Q: What does DFT (r2SCAN) give for tetragonal TaSiGe2 (P-4m2)?
A: The volume is 23 A^3/atom.

Task: estimate the DFT-LDA result for tetragonal Cs2MgBr4 (I4/mmm).
Answer: volume 34 A^3/atom